First-principles data

Q: What does PBEsol on r2SCAN geometries give for an added Sn atom in a-ZrO₂ (+2 charge state, Fermi level at the middle of the gap, averaged over supercells using the most stable site in each) (remark: not checked against measurements; a learned potential made the glass)?
A: The solution energy relative to bulk Sn is -0.11 eV and the formation energy with μ_Sn set to the energy of an isolated Sn atom is -3.68 eV.

Task: estimate the DFT-HSE06 result for a pair made of a gallium-on-arsenic antisite defect and an arsenic vacancy defect in zinc blende GaAs (F4̄3m, No. 216) (total magnetization (μB): 0 for q = +1, 1 for q = 0, metastable minimum for q = 0) (remark: such values missed their lab check).
Answer: PL FWHM (0 K, hole capture, initial charge 0) 0.10 eV

Task: estimate the transition-state theory on r2SCAN on r2SCAN+rVV10 geometries result for one N2 molecule in amorphous Zr2Al2O7 (remark: not checked against measurements; a learned potential made the glass; for the intact gas, which may also react with the glass; uncertain by an order of magnitude or more; a real film may be far more permeable; in some cells the gas is partly an ion, which semilocal DFT favours, or one of the path's saddles is unconfirmed, so the barrier may be too low, or a lower path may be missing, or the barrier is only a lower bound for its path).
Answer: decadic logarithm of the gas permeability coefficient in mol/(m s Pa), low-concentration limit, 25 °C, median of 5 model cells -107.0, decadic logarithm of the gas permeability coefficient in mol/(m s Pa), low-concentration limit, 200 °C, median of 5 model cells -73.3 and decadic logarithm of the gas permeability coefficient in mol/(m s Pa), low-concentration limit, 400 °C, median of 5 model cells -56.2

Q: What does DFT-r2SCAN give for an O atom (bonded to 1 In, 1 Ga and 1 Zn; to 1 In, 1 Ga and 2 Zn without the defect; 2.80 Å from the defect) at an O vacancy (charge 0; the missing O was bonded to 1 In, 2 Ga and 1 Zn; nearest metals In at 1.6 Å, Ga at 1.6 Å, Ga at 2.7 Å, Zn at 3.1 Å and Ga at 3.2 Å) in a-In–Ga–Zn–O with cation ratio In:Ga:Zn = 3:2:1 (remark: not checked against measurements; a learned potential made the glass; the structure isn't a minimum in HSE06; with the core hole its sign may differ)?
A: The initial-state O 1s core-level shift (CLS) from the mean O binding energy in the defect-free film is 0.26 eV and the initial-state O 1s core-level binding energy shift relative to the same atom in the defect-free structure is -0.04 eV.

Task: estimate the DFT-r2SCAN result for a pair made of aluminum substituting for yttrium and nitrogen substituting for oxygen in C-type Y₂O₃ (charge +2, C1 symmetry, atom: the defect's N, with 1 O, 1 Al and 1 Y as neighbours).
Answer: on-site force constant along the stiffest axis (all other atoms fixed) 26.4 eV/Å², on-site force constant along the intermediate principal axis (all other atoms fixed) 18.5 eV/Å² and on-site force constant along the softest direction (all other atoms fixed) 4.47 eV/Å²

Task: estimate the DFT-r2SCAN result for transgranular (lattice) diffusion of C in fcc Ir (remark: this method missed its lab check).
Answer: Q (formation + migration) 1.55 eV

Q: What does RPBE on r2SCAN geometries give for an added Re atom in a-W₅₀Si₂₀N₃₀ (initial guess: largest voids, structure relaxed, mean across sites) (remark: not checked against measurements; a learned potential made the glass; an estimate, as the glass settled further at some sites)?
A: The solution energy relative to bulk Re is 0.97 eV.

Q: What does DFT-r2SCAN give for an O atom (neighbours Ga at 1.83 Å (which has 4 O), Ga at 1.85 Å (3 O), Ga at 2.02 Å (5 O); 3.01 Å from the defect) at an O vacancy (charge +1; the missing O was bonded to 3 Ga; nearest metals Ga at 1.9 Å, Ga at 2.0 Å, Ga at 2.4 Å, Ga at 2.9 Å and In at 3.7 Å) in a-InGaO (In:Ga = 1:5) (remark: a learned potential made the glass; this form is never the stable one in HSE06)?
A: The s-orbital spin population in the atom's PAW sphere is 0.004 electrons and the np↑ − np↓ within the atomic PAW sphere is 0.044 electrons.

Q: What does PW6B95-D3(BJ)//ωB97X-D3(BJ) give for the gas-phase formation of SiHI₂SCH₃ and H₂ from SiH₂I₂ and CH₃SH by protonolysis (remark: the same calculation in ωB97M-V missed its lab check on activation energies)?
A: The singlet TS enthalpy relative to isolated reactants (T = 298 K) is 156.7 kJ/mol.

Q: What does LAK on r2SCAN geometries give for an O atom (bonded to 3 Ga; 2.78 Å from the defect) at an O vacancy holding one H (charge +1; as H on metal; the missing O was bonded to 1 In and 2 Ga; nearest metals Ga at 2.1 Å, In at 2.5 Å, Ga at 2.6 Å, Ga at 3.2 Å and Ga at 3.4 Å) in amorphous In-Ga-Zn oxide (In:Ga:Zn = 1:4:1) (remark: such values missed their lab check; a learned potential made the glass)?
A: The ¹⁷O NMR quadrupolar coupling parameter C_Q is 3.83 MHz.

Q: What does harmonic transition-state theory on optB88-vdW//rev-vdW-DF2 give for *RuCl₂(CO)₃ + *Al → *RuCl(CO)₃ + *AlCl on Ru(0001) (remark: the same calculation in rev-vdW-DF2 missed its lab check on barriers; a ligand is bound by another atom than usual)?
A: The log10 of the reverse reaction rate per site in s⁻¹ at unit coverages and 300 °C is 2.5.

Q: What does HISS give for Si on Sn's site in rutile SnO2 (P42/mnm) (net spin 1 μB at charge +1 and 0 μB at charge 0) (remark: such values missed their lab check)?
A: The photoluminescence linewidth at 0 K for recombination of a conduction-band electron with the defect in charge state +1 is 0.53 eV.